germanium(IV) nitride (Ge3N4) [P31c, trigonal], neutral N interstitial, 28 atoms per supercell | PBE0@PBE | calculated max. energy gap near E_F 2.851 eV | calculated HOMO-LUMO gap 2.851 eV | total magnetic moment per cell 1 Bohr magnetons | largest atomic spin magnetic moment 0.176 Bohr magnetons